Computed values

With DFT-PBEsol, we obtain for Ni3Pd3FeMn (P-4m2) (ε_biax = -0.5% in the (001) plane) a D(E) averaged from about 0.2 eV below to about 0.2 eV above E_F of 0.683 states/eV per atom, a spin polarization P close to the Fermi level of -39.32 %, a maximum local spin moment of 3.661 Bohr magnetons, a strain energy of 0.546 meV/atom and a half-trace of the in-plane stress tensor (compression negative) of -1.261 GPa.

Calculations on alpha-Ti (P63/mmc) (ε_biax = +1.6% in the (0001) plane) with revTPSS yield a D(E) averaged from about 0.2 eV below to about 0.2 eV above E_F of 1.019 states/eV per atom, a strain energy of 4.426 meV/atom and a half-trace of the in-plane stress tensor (compression negative) of 3.327 GPa.

With SCAN, we obtain for WVS3Se (P3m1) a D(E) averaged from about 0.2 eV below to about 0.2 eV above E_F of 0.182 states/eV per atom, a spin polarization P close to the Fermi level of -55.65 % and a maximum local spin moment of 0.977 Bohr magnetons.

Calculations on Ti2W3 (Fmmm) with SCAN yield a D(E) averaged from about 0.2 eV below to about 0.2 eV above E_F of 1.062 states/eV per atom.

With DFT-PBE, we obtain for corundum V2O3 (R-3c) (remark: doubtful) a D(E) averaged from about 0.2 eV below to about 0.2 eV above E_F of 0.267 states/eV per atom and a spin polarization P close to the Fermi level of 31.30 %.

With DFT-PBE, we obtain for NbTaN2 (P3m1) a D(E) averaged from about 0.2 eV below to about 0.2 eV above E_F of 0.254 states/eV per atom and a mean magnitude of the group velocity on the Fermi surface of 3.280 10⁵ m/s.

Calculations on ZrHf2Sc (Pmm2) with DFT-PBEsol yield a D(E) averaged from about 0.2 eV below to about 0.2 eV above E_F of 0.791 states/eV per atom and a mean magnitude of the group velocity on the Fermi surface of 2.727 10⁵ m/s.

Calculations on V2CSi (R-3m) with DFT (LDA) yield a D(E) averaged from about 0.2 eV below to about 0.2 eV above E_F of 1.020 states/eV per atom and a mean magnitude of the group velocity on the Fermi surface of 2.774 10⁵ m/s.

With DFT-PBE, we obtain for Zr4HfN5 (I4/m) (-0.5% strain applied along the [001] axis) a D(E) averaged from about 0.2 eV below to about 0.2 eV above E_F of 0.316 states/eV per atom.

Calculations on FeB4 (Pnnm) with DFT-PBEsol yield a D(E) averaged from about 0.2 eV below to about 0.2 eV above E_F of 0.330 states/eV per atom.

With DFT-PBEsol, we obtain for MnSe (P63/mmc) (remark: not the ground state; doubtful) a D(E) averaged from about 0.2 eV below to about 0.2 eV above E_F of 0.799 states/eV per atom and a mean magnitude of the group velocity on the Fermi surface of 3.912 10⁵ m/s.

With DFT-PBEsol, we obtain for Ni5Co2 (Immm) (-1% strain applied along the [100] axis) a D(E) averaged from about 0.2 eV below to about 0.2 eV above E_F of 1.256 states/eV per atom, a spin polarization P close to the Fermi level of -74.45 %, a maximum local spin moment of 1.650 Bohr magnetons, a strain energy of 1.046 meV/atom and a σ_uniaxial (tensile > 0) of -3.273 GPa.

With DFT-PBE, we obtain for Cs (Fm-3m) a D(E) averaged from about 0.2 eV below to about 0.2 eV above E_F of 1.232 states/eV per atom, a mean magnitude of the group velocity on the Fermi surface of 5.618 10⁵ m/s and a total energy with respect to the body-centered cubic phase of -1.56 meV/atom.

With AM05+U, we obtain for NbFeBa2O6 (P4/mmm) (+3.6% strain applied along the [001] axis) (remark: not the ground state) a D(E) averaged from about 0.2 eV below to about 0.2 eV above E_F of 0.048 states/eV per atom, a spin polarization P close to the Fermi level of 9.45 % and a maximum local spin moment of 4.249 Bohr magnetons.

With DFT-PBE, we obtain for fluorite-type NiSi2 a D(E) averaged from about 0.2 eV below to about 0.2 eV above E_F of 0.304 states/eV per atom and a mean magnitude of the group velocity on the Fermi surface of 6.816 10⁵ m/s.

With DFT-PBE, we obtain for ThCr2Si2-type Ni2KSe2 (external pressure of 1.5 GPa) a D(E) averaged from about 0.2 eV below to about 0.2 eV above E_F of 1.137 states/eV per atom.

With DFT (LDA), we obtain for Ni3Ag3Al2 (Pmm2) (-1% biaxial strain in the (001) plane) a D(E) averaged from about 0.2 eV below to about 0.2 eV above E_F of 0.498 states/eV per atom, a strain energy of 1.757 meV/atom and a half-trace of the in-plane stress tensor (compression negative) of -2.227 GPa.

Calculations on Au2NiAg (F-43m) (at 10 GPa) with DFT-PBEsol (remark: doubtful) yield a D(E) averaged from about 0.2 eV below to about 0.2 eV above E_F of 0.465 states/eV per atom.

With PW91, we obtain for Si4C (Imma) a D(E) averaged from about 0.2 eV below to about 0.2 eV above E_F of 0.133 states/eV per atom.

Calculations on Al3Cu (Pm-3m) with optB88-vdW yield a D(E) averaged from about 0.2 eV below to about 0.2 eV above E_F of 0.350 states/eV per atom, a mean magnitude of the group velocity on the Fermi surface of 12.50 10⁵ m/s and an energy relative to the C2/m phase of 17.80 meV/atom.

With DFT (LDA), we obtain for NbRu2Ir (Fm-3m) (on the lattice of NbRu2Al) a D(E) averaged from about 0.2 eV below to about 0.2 eV above E_F of 1.942 states/eV per atom and a mean magnitude of the group velocity on the Fermi surface of 2.444 10⁵ m/s.

Calculations on MoNbSe3Te (P3m1) (ε_biax = +1% in the (0001) plane) with DFT (LDA) yield a D(E) averaged from about 0.2 eV below to about 0.2 eV above E_F of 0.572 states/eV per atom.

With DFT-PBE, we obtain for AlTi (P4/nmm) (+3% strain applied along the [110] axis) a D(E) averaged from about 0.2 eV below to about 0.2 eV above E_F of 0.942 states/eV per atom.

Calculations on BiMg2 (P6/mmm) with DFT-PBE yield a D(E) averaged from about 0.2 eV below to about 0.2 eV above E_F of 0.518 states/eV per atom and a mean magnitude of the group velocity on the Fermi surface of 9.114 10⁵ m/s.

Calculations on hexagonal close-packed Ru (ε_biax = +0.75% in the (10-10) plane) with DFT (LDA) yield a D(E) averaged from about 0.2 eV below to about 0.2 eV above E_F of 0.786 states/eV per atom, a mean magnitude of the group velocity on the Fermi surface of 6.665 10⁵ m/s, a strain energy of 2.983 meV/atom and a half-trace of the in-plane stress tensor (compression negative) of 5.610 GPa.

With DFT-PBE, we obtain for Ga2TeSe (R-3m) (-1% biaxial strain in the (11-20) plane) (remark: doubtful: the k-mesh, or the interpolation on it, may be too coarse) a D(E) averaged from about 0.2 eV below to about 0.2 eV above E_F of 0.392 states/eV per atom.

Calculations on CuCo (P3m1) (ε_biax = +1.5% in the (0001) plane) with DFT-PBE yield a D(E) averaged from about 0.2 eV below to about 0.2 eV above E_F of 0.713 states/eV per atom, a spin polarization P close to the Fermi level of -54.34 %, a maximum local spin moment of 1.660 Bohr magnetons, a strain energy of 5.622 meV/atom and a half-trace of the in-plane stress tensor (compression negative) of 5.133 GPa.

With PW91, we obtain for Ni2Ta (I4/mmm) (ε_biax = +1.5% in the (100) plane) a D(E) averaged from about 0.2 eV below to about 0.2 eV above E_F of 0.472 states/eV per atom and a mean magnitude of the group velocity on the Fermi surface of 3.959 10⁵ m/s.

Calculations on Ag4AsF (R-3m) with DFT-PBEsol yield a D(E) averaged from about 0.2 eV below to about 0.2 eV above E_F of 0.182 states/eV per atom.

With DFT-PBEsol, we obtain for Pb2TaCGe2 (P3m1) (external pressure of 1.5 GPa) a D(E) averaged from about 0.2 eV below to about 0.2 eV above E_F of 0.460 states/eV per atom.

Calculations on PtCd2Zn (P4/mmm) (-1% uniaxial strain along [001]) with DFT-PBEsol yield a D(E) averaged from about 0.2 eV below to about 0.2 eV above E_F of 0.341 states/eV per atom and a mean magnitude of the group velocity on the Fermi surface of 9.696 10⁵ m/s.

Calculations on MoSnS4 (P-4m2) (on the lattice of HfSnS4) with DFT-PBEsol yield a D(E) averaged from about 0.2 eV below to about 0.2 eV above E_F of 0.874 states/eV per atom.